Computed values

According to r2SCAN+rVV10, a surface Ti atom (bonded to 5 N, and to Si of the adsorbate; 0.1 Å below the adsorbate-free surface's top heavy atom; one of 2 alike) beside the adsorbed product of the step Si2Cl6 → SiCl3* + SiCl3* (SiCl3 = trichlorosilyl) on pristine TiN(100) (adsorbed at a surface density of 0.86 × 10¹⁴ per cm²) (remark: the product may have lower forms) has a shortest bond length Ti-N of 2.09 Å, a longest bond length Ti-N of 2.16 Å and a bond length Ti-Si (to the adsorbate) of 2.61 Å.